Benchmark for pyrite-type FeTe2

Lattice constant a
- calculated, rev-vdW-DF2: 6.253 Å
- calculated, GGA-PBEsol: 6.178 Å
- calculated, r²SCAN: 6.276 Å
- calculated, GGA-PBE: 6.266 Å
- measured: 6.294 Å (pyrite, synthesized under high pressure)